With r2SCAN, we obtain for trigonal Ga<sub>2</sub>Ni<sub>3</sub>Zr [P-3m1, trigonal] a net magnetic moment μ of 0.00 Bohr magnetons per atom.